Computed values

## SnPS₃ (R3̄, No. 148), nanosheet, 2 layers
r2SCAN+rVV10 results
E_vac − E_CBM: 4.08 eV

## rhenium ditelluride (P1̄, No. 2), nanosheet, 1 layer
r2SCAN+D3(BJ) results
VBM depth below vacuum: 4.77 eV

## 2×2×2 charge-density-wave titanium diselenide, nanosheet, 2 layers
MS1 results
VBM depth below vacuum: 5.36 eV

## CaAu₂AgAl₂ (P3̄m1, No. 164), (112̄0)-oriented surface, 8.9 Å film
DFT-r2SCAN results
theoretical band gap: 0.00 eV

## Pt₆Ni₅Zn (Immm, No. 71), (001)-oriented surface, 5.7 Å film
DFT-r2SCAN results
remark: doubtful
surface energy σ: 2.31 J/m^2

## HfTi2Te6 (P-31m), sheet, 2 layers
SCAN+rVV10 results
remark: doubtful
E_vac − EF: 4.95 eV

## TaIrRh (P6₃/mmc, No. 194)
PET-OMAD-S (machine-learned potential) results
elastic stiffness c44: 90.21 GPa
Poisson's ratio (Voigt–Reuss–Hill average): 0.326
longitudinal sound velocity vl (polycrystalline): 5.050 km/s
transverse acoustic velocity vT in polycrystalline form: 2.566 km/s
Debye temperature (elastic): 347.7 K

## ordered Hf₀.₃₇₅Zr₀.₆₂₅N (P1̄, No. 2), neutral zirconium monovacancy (site 2 of 3), 32-atom cell
DFT-PBEsol results
density of states within about 0.4 eV of the Fermi energy: 0.281 states/eV per atom